Computed values

[PBE] rhombohedral Cd2MgO5Zn2 (R3m): formation energy = -1.5 eV/atom
[PBE+U] Na3LiNiO3 (Cc): formation energy = -1.5 eV/atom
[rVV10] hexagonal PbS2Zn (P-6m2): formation energy = -0.5 eV/atom
[r2SCAN] ScBiRu2O6 (P4/mmm) (remark: doubtful: it includes the strain energy of another functional's geometry): formation energy = -1.2 eV/atom
[PBE] RbLiS (P63/mmc): formation energy = -1.1 eV/atom
[r2SCAN+D3(BJ)] orthorhombic CO6Si2 (C222) (remark: doubtful: it includes the strain energy of another functional's geometry): formation energy = -2.3 eV/atom
[PET-OMat-S (machine-learned potential)] trigonal CMoPbSn (P3m1): formation energy = 0.9 eV/atom
[PET-OMAD-S+D3(BJ) (machine-learned potential)] hexagonal ordered W0.25Mo0.75S2 (P-6m2): formation energy = -1.1 eV/atom
[PBE] Ga4AlP5 (I-4) (remark: doubtful: it includes the strain energy of another functional's geometry): formation energy = -0.5 eV/atom
[optB88-vdW] trigonal SnTe4W (P3m1): formation energy = 0.2 eV/atom
[SevenNet-l3i5 (machine-learned potential)] tetragonal Fe2Ni5Pt (P4/mmm): formation energy = -0.1 eV/atom
[PBE] tetragonal BiGeSbSe4 (I-4m2): formation energy = -0.2 eV/atom
[MACE-MPA-0 (machine-learned potential)] trigonal Al2C2HfTi3 (P3m1): formation energy = -0.7 eV/atom
[r2SCAN+D3(BJ)-ATM] In2AlGaP3As (Cm): formation energy = -0.5 eV/atom
[PBE+U] tetragonal Co6InO8Tl (I4/m): formation energy = -1.2 eV/atom
[PET-OMat-S (machine-learned potential)] rhombohedral Co3Pd3Sn2 (R-3m): formation energy = -0.1 eV/atom